monoclinic BaNi2In2 in C2/m, monoclinic | DFT (r2SCAN) | cell volume per atom: 22.8 Å³ per atom
triclinic C22H30MgO10 in P-1, triclinic | r2SCAN+rVV10 | cell volume per atom: 8.8 Å³ per atom
tetragonal Fr2PuO4 in I4/mmm, tetragonal | r2SCAN+U | cell volume per atom: 21.5 Å³ per atom
tetragonal Mg4ZrPd5 in P4/mmm, tetragonal | DFT (r2SCAN) | cell volume per atom: 16.2 Å³ per atom
trigonal TlMgSbCl6 in P312, trigonal | r2SCAN+rVV10 | cell volume per atom: 29.5 Å³ per atom
hexagonal Hf6BBi2 in P-62m, hexagonal | DFT (r2SCAN) | cell volume per atom: 20.6 Å³ per atom
hexagonal Zr6SnBi2 in P-62m, hexagonal | DFT (r2SCAN) | cell volume per atom: 23.7 Å³ per atom
orthorhombic Pu2NCl3 in Ibam, orthorhombic | DFT (r2SCAN) | cell volume per atom: 22.9 Å³ per atom
hexagonal YPt3Al2 in P63/mmc, hexagonal | DFT (r2SCAN) | cell volume per atom: 17.1 Å³ per atom
monoclinic YAlTe2 in Pm, monoclinic | r2SCAN+rVV10 | cell volume per atom: 26.5 Å³ per atom
monoclinic Ra2SrUO6 in P21/c, monoclinic | DFT (r2SCAN) | cell volume per atom: 18.0 Å³ per atom
monoclinic Sc8Cu2Zn in C2/m, monoclinic | DFT (r2SCAN) | cell volume per atom: 20.9 Å³ per atom